DFT results

HgUI₆ in P-1
functional: r2SCAN+rVV10
total magnetic moment per atom: 0.25 μB per atom

NaTl₃Cu₄Te₂O₁₂ in C2/m
functional: r2SCAN
total magnetic moment per atom: 0.00 μB per atom

MgV₆O₁₅ in P1
functional: r2SCAN+U
total magnetic moment per atom: 0.04 μB per atom

NaLiTcF6 in P-31c
functional: r2SCAN
total magnetic moment per atom: 0.33 μB per atom

Ce₂NiB₁₀ in Pbam
functional: r2SCAN
total magnetic moment per atom: 0.10 μB per atom

Y₂IrSi₂ in C2/m
functional: r2SCAN
total magnetic moment per atom: 0.12 μB per atom

Na₃Ca₂WO₆ in C2/m
functional: r2SCAN+U
total magnetic moment per atom: 0.00 μB per atom

La₆Ni₂N in P2₁/c
functional: r2SCAN
total magnetic moment per atom: 0.03 μB per atom